DFT (r2SCAN) gives hexagonal Hf₅Si₃ (P6₃/mcm, No. 193) an average frequency weighted by the Hf partial VDOS of 126 cm^-1 and an average frequency weighted by the Si partial VDOS of 308 cm^-1.

r2SCAN+rVV10 gives tetragonal SnAlCuSe₄ (I4̄, No. 82) an average frequency weighted by the Cu partial VDOS of 117 cm^-1, an average frequency weighted by the Al partial VDOS of 309 cm^-1, an average frequency weighted by the Sn partial VDOS of 141 cm^-1 and an average frequency weighted by the Se partial VDOS of 148 cm^-1.

DFT (r2SCAN) gives tetragonal La₂NTeF (I4̄m2, No. 119) an average frequency weighted by the La partial VDOS of 123 cm^-1, an average frequency weighted by the N partial VDOS of 386 cm^-1, an average frequency weighted by the Te partial VDOS of 82 cm^-1 and an average frequency weighted by the F partial VDOS of 314 cm^-1.

DFT (r2SCAN) predicts that cubic GaIrTiMg (F4̄3m, No. 216) has an average frequency weighted by the Mg partial VDOS of 285 cm^-1, an average frequency weighted by the Ti partial VDOS of 254 cm^-1, an average frequency weighted by the Ir partial VDOS of 114 cm^-1 and an average frequency weighted by the Ga partial VDOS of 171 cm^-1.

DFT (r2SCAN) gives cubic Al₅Bi₃S₁₂ (Ia3̄d, No. 230) an average frequency weighted by the Bi partial VDOS of 59 cm^-1, an average frequency weighted by the Al partial VDOS of 300 cm^-1 and an average frequency weighted by the S partial VDOS of 242 cm^-1.

r2SCAN+rVV10 predicts that Tl2SnAs2S6 (P-3) has an average frequency weighted by the Tl partial VDOS of 40 cm^-1, an average frequency weighted by the Sn partial VDOS of 134 cm^-1, an average frequency weighted by the As partial VDOS of 173 cm^-1 and an average frequency weighted by the S partial VDOS of 221 cm^-1.

DFT (r2SCAN) predicts that tetragonal RuSbO₄ (I4₁md, No. 109) has an average frequency weighted by the Ru partial VDOS of 258 cm^-1, an average frequency weighted by the Sb partial VDOS of 231 cm^-1 and an average frequency weighted by the O partial VDOS of 476 cm^-1.

DFT (r2SCAN) gives hexagonal Mn₂Ta (P6₃/mmc, No. 194) an average frequency weighted by the Ta partial VDOS of 123 cm^-1 and an average frequency weighted by the Mn partial VDOS of 224 cm^-1.

r2SCAN+rVV10 gives SrCa5Te6 (C2/m) an average frequency weighted by the Sr partial VDOS of 115 cm^-1, an average frequency weighted by the Ca partial VDOS of 157 cm^-1 and an average frequency weighted by the Te partial VDOS of 93 cm^-1.

r2SCAN+rVV10 gives vacancy-ordered double perovskite TiRb₂Br₆ an average frequency weighted by the Rb partial VDOS of 57 cm^-1, an average frequency weighted by the Ti partial VDOS of 218 cm^-1 and an average frequency weighted by the Br partial VDOS of 101 cm^-1.

DFT (r2SCAN) gives hexagonal NdO₃H₃ an average frequency weighted by the Nd partial VDOS of 142 cm^-1, an average frequency weighted by the O partial VDOS of 375 cm^-1 and an average frequency weighted by the H partial VDOS of 1583 cm^-1.

DFT (r2SCAN) predicts that monoclinic La₂N₂S (C2/c, No. 15) has an average frequency weighted by the La partial VDOS of 125 cm^-1, an average frequency weighted by the N partial VDOS of 466 cm^-1 and an average frequency weighted by the S partial VDOS of 213 cm^-1.